Simulation summary

Compound & Symmetry & Case & Method & Computed direct band gap [eV] & expt. \\
\hline
lithium tetraiodoaluminate & I-4 & - & DFT-PBEsol & 3.671 & - \\
ordered Al0.8Ga0.2N & Immm & biaxially strained by -3.6% in the (001) plane & DFT-PBEsol & 2.929 & - \\
magnesium metasilicate & C2/m & biaxially strained by +1.6% in the (001) plane & DD-RSH-CAM & 8.888 & unstrained MgSiO3 (enstatite, Pbca): band gap = 8.8 eV (300 K, normal-incidence specular reflectance) \\
Al3InBP5 & R3m & constrained to the InAl3BAs5 lattice & HSE12 & 1.178 & - \\